DFT results

compound, case, method, remark, result
bare Ru(0001) surface, "surface Ru atom (bonded to 9 Ru, and to S of the adsorbate; level with the adsorbate-free surface's top heavy atom; one of 2 alike) beside reacted MeSH (split into CH3S (on Ru) and H (on Ru)), coverage 0.99 per nm²", r2SCAN ΔSCF on r2SCAN+rVV10 geometries, "its lab check passed, but had no case like this; other products may be lower", BE(Ru 3d5/2) relative to the Fermi edge with single-line experimental calibration 279.72 eV; Ru 3d5/2 binding energy shift relative to the substrate peak -0.27 eV; initial-state term of ΔE_B(Ru 3d5/2) relative to the substrate line -0.25 eV; final-state (screening) contribution to the Ru 3d5/2 binding energy shift from the substrate line -0.02 eV
bare RuAl (110) substrate, "surface Ru atom (bonded to 6 Al and 4 Ru, and to F of the adsorbate; level with the adsorbate-free surface's top heavy atom) beside intact adsorbed TiF4, coverage 1.00 per nm²", PBEsol ΔSCF on r2SCAN+rVV10 geometries, "its lab check passed, but had no case like this; its calibration, in a metal, may not carry over", BE(Ru 3d5/2) relative to the Fermi edge with single-line experimental calibration 278.72 eV